Simulation summary

K2LiTiCl6 (P-3m1) | DFT (r2SCAN) | largest local spin magnetic moment μ_spin 0.857 μ_B
ZnSnEu3Te5 (#160), +1.5% (0001) biaxial strain | hybrid DFT (HSE06) | largest local spin magnetic moment μ_spin 6.971 μ_B
Y3TiCo8 (R3m), at 5 GPa | DFT-PBEsol | largest local spin magnetic moment μ_spin 0.000 μ_B
Ba2VO3H (Immm), at 6 GPa | TM | largest local spin magnetic moment μ_spin 1.584 μ_B